DFT results

Crystal & Symmetry & Functional & Mean distance from Ba to its 12 nearest neighbours [Å] & Mean distance from Sr to its 12 nearest neighbours [Å] \\
\hline
Zn$_4$La$_2$SrBaSi$_4$ & C2/m & r2SCAN meta-GGA & 3.482 & 3.465 \\